Calculated properties

compound & symmetry & system & theory & remark & result \\
\hline
SmAgPb & P63mc & +0.75% shear strain between [1-100] and [0001] & DFT-PBEsol & doubtful: the cells may be in different spin or electronic states, so their differences needn't come from the stated change & strain energy -1.537 meV atom⁻¹ \\
NiAgCu2 & P2/m & - & DFT (LDA) & doubtful: it includes the strain energy of another functional's geometry & formation enthalpy 0.16 eV per atom \\
monoclinic magnesium zinc chloride MgZn$_{2}$Cl$_{6}$ & C2/m, #12 & -2.25% biaxial strain in the (001) plane & DFT (r2SCAN) & - & harmonic average of the effective mass of holes over crystal directions 1.080 m_0 \\
cubic Fe$_{4}$PtPd intermetallic & F$\bar{4}$3m, #216 & +2% uniaxial strain along [001], other dimensions held & DFT-PBEsol & - & strain energy 4.548 meV atom⁻¹; tension-positive uniaxial stress 5.884 GPa \\
tetragonal Sr$_{2}$IrPt$_{3}$Al$_{4}$ intermetallic & P$\bar{4}$m2, #115 & - & DFT (r2SCAN) & - & formation enthalpy -1.02 eV per atom \\
cubic potassium tantalum aluminum oxide K$_{2}$TaAlO$_{6}$ & Fm$\bar{3}$m, #225 & -4.5% uniaxial strain along [001], other dimensions held & DFT (LDA) & - & N(E) within ~0.2 eV of E$_{F}$ 0.585 states/eV per atom \\
tetragonal thallium zinc fluoride Tl$_{2}$ZnF$_{4}$ & I4/mmm, #139 & -2% biaxial strain in the (001) plane & HSE06+BSE & - & optical reflectivity at a wavelength of 589 nm 12.22 %; 589 nm refractive index 2.075 \\
cubic La$_{3}$Ag$_{3}$Bi$_{4}$ intermetallic & I$\bar{4}$3d, #220 & - & DFT (r2SCAN) & - & effective mass of electrons 0.31 m_0 \\